First-principles data

Q: What does PET-OMat-S (machine-learned potential) give for Bi1 Co4 Mn4 Sb3 [P-43m, no. 215] (at the lattice parameters of Mn4Rh4BiSb3) (remark: without LO-TO splitting)?
A: The maximum zone-center phonon frequency (no LO-TO splitting) is 170 cm⁻¹.

Q: What does DFT-PBEsol give for As1 Ga1 Mg1 O1 [Pca21, no. 29]?
A: The mean atomic volume is 17 Å³ per atom.

Q: What does DFT-PBEsol give for Ag1 Cs3 Te1 [P63/m, no. 176] (-1% strain applied along the [0001] axis)?
A: The strain-induced change in total energy is 0.459 meV/atom and the uniaxial normal stress (compression negative) is -0.283 GPa.

Q: What does DFT (r2SCAN) give for Ge2 Pt1 Zr1 [P4/nmm, no. 129]?
A: The intrinsic resistivity at 300 K is 38 micro-ohm cm.

Q: What does DFT (r2SCAN) give for B1 CrC (under biaxial strain of +0.8% in the (110) plane)?
A: The calculated energy band gap is 0.0 eV.

Q: What does DFT (LDA) give for In1 Sb2 Sc1 Te6 [R3m, no. 160]?
A: The mean atomic volume is 30 Å³ per atom.

Q: What does HSEsol give for Al1 Ni2 Y1 [P63/mmc, no. 194] (at the lattice parameters of ScNi2Al)?
A: The density of states within about 0.2 eV of the Fermi energy is 0.415 states/eV per atom.

Task: estimate the LAK result for As1 Co1 Te1 [Pmn21, no. 31].
Answer: density of states within about 0.2 eV of the Fermi energy 0.167 states/eV per atom

Q: What does SevenNet-l3i5 (machine-learned potential) give for Ir2 Rh1 Ta1 [P4/mmm, no. 123]?
A: The bulk elastic modulus is 307 GPa.

Task: estimate the v2-sregTM result for Cd1 P1 Rb1 [P-6m2, no. 187] (remark: doubtful: the gap is so narrow that the bands may be inverted).
Answer: average electron effective mass 0.06 mₑ

Q: What does DFT (r2SCAN) give for Ca1 S4 Se1 Zn4 [R3m, no. 160]?
A: The calculated lowest direct band-gap energy E_dir is 1.994 eV.

Q: What does MACE-MPA-0 (machine-learned potential) give for Ba2 Hg1 O3 [R-3m, no. 166]?
A: The bulk elastic modulus is 57 GPa.

Task: estimate the TM result for Au2 Rh1 Sc1 [P4/mmm, no. 123].
Answer: density of states within about 0.2 eV of the Fermi energy 0.171 states/eV per atom

Q: What does DFT-PBEsol give for Cl1 Cs2 O1 Rb1 [P4/mbm, no. 127] (remark: doubtful)?
A: The hole effective mass m_h* harmonically averaged over directions is 1.153 mₑ.

Q: What does HSE06+BSE give for scheelite-type YVO4 ((100)-plane biaxial strain: -3%, cell clamped out of plane)?
A: The binding energy of the lowest Q = 0 exciton is 0.886 eV, the E_X (lowest bright state) is 3.806 eV and the index of refraction at 589 nm (excitons included) is 2.300.
In the lab, unstrained YVO4 (tetragonal, I41/amd) shows a refractive index of 2.1 (single crystal, average index).

Q: What does DFT (r2SCAN) give for Al1 As2 B4 Sb3 [Imm2, no. 44] (+1.5% strain applied along the [001] axis)?
A: The mean atomic volume is 18 Å³ per atom.